Calculated properties

## ordered Hf0.25Ti0.5Zr0.25Si (space group Pmmm)
PET-OMAD-S (machine-learned potential) results
Hill shear modulus: 42.69 GPa
Young's modulus (Voigt–Reuss–Hill average): 115.0 GPa
polycrystalline Poisson's ratio ν (Hill average): 0.347
longitudinal sound velocity vl (polycrystalline): 5.372 km/s
transverse sound velocity vt of the polycrystalline aggregate: 2.601 km/s
ΘD (elastic): 347.4 K

## CdZnSe2 (space group P-4m2)
r²SCAN results
Hill shear modulus: 21.21 GPa
Young's modulus (Voigt–Reuss–Hill average): 56.72 GPa
elastic tensor component C11: 91.91 GPa
elastic tensor component C12: 30.69 GPa
elastic tensor component C13: 49.82 GPa

## Ni4N (space group P-43m)
MACE-MPA-0 (machine-learned potential) results
Hill shear modulus: 14.68 GPa
Young's modulus (Voigt–Reuss–Hill average): 42.81 GPa
elastic tensor component C11: 191.3 GPa
elastic tensor component C12: 158.5 GPa
elastic tensor component C44: 13.65 GPa
polycrystalline Poisson's ratio ν (Hill average): 0.458

## In2PAs (space group Pm)
GFN1-xTB (tight binding) results
Hill shear modulus: 18.77 GPa
Young's modulus (Voigt–Reuss–Hill average): 51.00 GPa
polycrystalline Poisson's ratio ν (Hill average): 0.358
theoretical Vickers hardness (Hv, empirical model): 2.834 GPa
longitudinal sound velocity vl (polycrystalline): 4.079 km/s
transverse sound velocity vt of the polycrystalline aggregate: 1.916 km/s

## TiTaNb2N4 (space group P4/mmm)
PET-OMat-S (machine-learned potential) results
Hill shear modulus: 97.46 GPa
Young's modulus (Voigt–Reuss–Hill average): 263.1 GPa
elastic tensor component C11: 422.2 GPa
elastic tensor component C12: 303.3 GPa
elastic tensor component C13: 146.8 GPa
elastic tensor component C33: 587.2 GPa

## Ba2LaNbO6 (space group Fm-3m), in the Ba2YNbO6 lattice
PET-OMat-S (machine-learned potential) results
Hill shear modulus: 61.50 GPa
Young's modulus (Voigt–Reuss–Hill average): 164.4 GPa
elastic tensor component C11: 321.8 GPa
elastic tensor component C12: 90.14 GPa
elastic tensor component C44: 39.11 GPa
polycrystalline Poisson's ratio ν (Hill average): 0.336

## Ti4NbN5 (space group C2/m)
PET-OMAD-S (machine-learned potential) results
Hill shear modulus: 149.8 GPa
Young's modulus (Voigt–Reuss–Hill average): 379.5 GPa
polycrystalline Poisson's ratio ν (Hill average): 0.267
longitudinal sound velocity vl (polycrystalline): 8.732 km/s
transverse sound velocity vt of the polycrystalline aggregate: 4.926 km/s
ΘD (elastic): 769.4 K

## TaVN2 (space group P-6)
PET-OMAD-S (machine-learned potential) results
Hill shear modulus: 162.0 GPa
Young's modulus (Voigt–Reuss–Hill average): 407.9 GPa
elastic tensor component C11: 469.6 GPa
elastic tensor component C12: 224.6 GPa
elastic tensor component C13: 128.1 GPa
elastic tensor component C33: 640.7 GPa

## Mn3TeO6 (space group R3)
MACE-MPA-0 (machine-learned potential) results
Hill shear modulus: 43.49 GPa
Young's modulus (Voigt–Reuss–Hill average): 118.2 GPa
elastic tensor component C11: 238.0 GPa
elastic tensor component C12: 138.3 GPa
elastic tensor component C13: 88.55 GPa
elastic tensor component C33: 178.9 GPa

## w-BN (space group P6_3mc)
PBE results
Hill shear modulus: 383.4 GPa
Young's modulus (Voigt–Reuss–Hill average): 858.1 GPa
elastic tensor component C11: 927.1 GPa
elastic tensor component C12: 133.7 GPa
elastic tensor component C13: 57.26 GPa
experiment: BN (cubic (c-BN), F-43m): shear modulus 405 GPa; BN (α, P63/mmc): Young's modulus 84.83 GPa (ceramic, 298 K, hot-pressed, parallel to pressing direction)

## Zn3SeTe2 (space group Imm2)
PET-MAD-S 1.6 (machine-learned potential) results
Hill shear modulus: 25.73 GPa
Young's modulus (Voigt–Reuss–Hill average): 65.96 GPa
polycrystalline Poisson's ratio ν (Hill average): 0.281
longitudinal sound velocity vl (polycrystalline): 3.907 km/s
transverse sound velocity vt of the polycrystalline aggregate: 2.155 km/s
ΘD (elastic): 239.8 K

## WHfSi2 (space group Pmc2_1)
MACE-MPA-0 (machine-learned potential) results
remark: doubtful: it relaxed to a cell whose proportions differ from the given one's by over 8%
Hill shear modulus: 52.27 GPa
Young's modulus (Voigt–Reuss–Hill average): 141.2 GPa
polycrystalline Poisson's ratio ν (Hill average): 0.351
longitudinal sound velocity vl (polycrystalline): 4.485 km/s
transverse sound velocity vt of the polycrystalline aggregate: 2.149 km/s
ΘD (elastic): 289.5 K

## SnSi7 (space group I-42m), on the lattice of GeSi7
GFN1-xTB (tight binding) results
Hill shear modulus: 40.75 GPa
Young's modulus (Voigt–Reuss–Hill average): 107.6 GPa
elastic tensor component C11: 138.8 GPa
elastic tensor component C12: 80.46 GPa
elastic tensor component C13: 80.48 GPa
elastic tensor component C33: 139.2 GPa

## ZrGeO4 (space group Cmmm)
SevenNet-l3i5+D3(BJ) (machine-learned potential) results
Hill shear modulus: 100.5 GPa
Young's modulus (Voigt–Reuss–Hill average): 260.5 GPa
polycrystalline Poisson's ratio ν (Hill average): 0.297
longitudinal sound velocity vl (polycrystalline): 7.915 km/s
transverse sound velocity vt of the polycrystalline aggregate: 4.256 km/s
ΘD (elastic): 629.1 K

## ordered GdGa0.5Al0.5O3 (space group C2/m)
MACE-MPA-0 (machine-learned potential) results
Hill shear modulus: 71.56 GPa
Young's modulus (Voigt–Reuss–Hill average): 186.4 GPa

## RuCoSn2 (space group P6/mmm)
MACE-MPA-0 (machine-learned potential) results
Hill shear modulus: 56.87 GPa
Young's modulus (Voigt–Reuss–Hill average): 150.1 GPa
elastic tensor component C11: 214.1 GPa
elastic tensor component C12: 127.4 GPa
elastic tensor component C13: 76.04 GPa
elastic tensor component C33: 259.1 GPa

## Al2InN3 (space group Immm)
PBE results
Hill shear modulus: 131.2 GPa
Young's modulus (Voigt–Reuss–Hill average): 325.8 GPa
polycrystalline Poisson's ratio ν (Hill average): 0.241
longitudinal sound velocity vl (polycrystalline): 8.157 km/s
transverse sound velocity vt of the polycrystalline aggregate: 4.762 km/s

## TiGe (space group Fm-3m), in the ZrGe lattice
PET-MAD-S 1.6 (machine-learned potential) results
Hill shear modulus: 17.24 GPa
Young's modulus (Voigt–Reuss–Hill average): 45.90 GPa
elastic tensor component C11: 131.8 GPa
elastic tensor component C12: 2.17 GPa
elastic tensor component C44: 3.88 GPa
polycrystalline Poisson's ratio ν (Hill average): 0.331

## CdInAlO4 (space group R3m)
SevenNet-0 (machine-learned potential) results
Hill shear modulus: 34.88 GPa
Young's modulus (Voigt–Reuss–Hill average): 96.93 GPa
elastic tensor component C11: 191.5 GPa
elastic tensor component C12: 110.0 GPa
elastic tensor component C13: 119.7 GPa
elastic tensor component C33: 246.4 GPa

## PdAl (space group R-3m), on the lattice of AuAl
SevenNet-0 (machine-learned potential) results
Hill shear modulus: 17.58 GPa
Young's modulus (Voigt–Reuss–Hill average): 48.77 GPa
elastic tensor component C11: 70.17 GPa
elastic tensor component C12: 54.44 GPa
elastic tensor component C13: 84.66 GPa
elastic tensor component C33: 198.8 GPa

## ZrZn3 (space group Pm-3m), in the ZrHg3 lattice
PET-MAD-S 1.6 (machine-learned potential) results
Hill shear modulus: 13.44 GPa
Young's modulus (Voigt–Reuss–Hill average): 35.67 GPa
elastic tensor component C11: 43.77 GPa
elastic tensor component C12: 29.70 GPa
elastic tensor component C44: 20.69 GPa
polycrystalline Poisson's ratio ν (Hill average): 0.327

## HgO (space group F-43m)
SevenNet-0+D3(BJ) (machine-learned potential) results
remark: doubtful: the cell is unstable against strain in DFT
Hill shear modulus: 7.49 GPa
Young's modulus (Voigt–Reuss–Hill average): 21.86 GPa
elastic tensor component C11: 95.69 GPa
elastic tensor component C12: 88.72 GPa
elastic tensor component C44: 12.42 GPa

## CsKCdSe2 (space group P-4m2)
vdW-DF-C09 results
Hill shear modulus: 6.97 GPa
Young's modulus (Voigt–Reuss–Hill average): 19.28 GPa
elastic tensor component C11: 36.04 GPa
elastic tensor component C12: 21.15 GPa
elastic tensor component C13: 21.12 GPa

## ordered Hf0.5Zr0.25Ti0.25N (space group Cmmm)
PET-OMAD-S (machine-learned potential) results
Hill shear modulus: 144.4 GPa
Young's modulus (Voigt–Reuss–Hill average): 362.4 GPa
polycrystalline Poisson's ratio ν (Hill average): 0.255
longitudinal sound velocity vl (polycrystalline): 6.482 km/s
transverse sound velocity vt of the polycrystalline aggregate: 3.720 km/s
ΘD (elastic): 553.5 K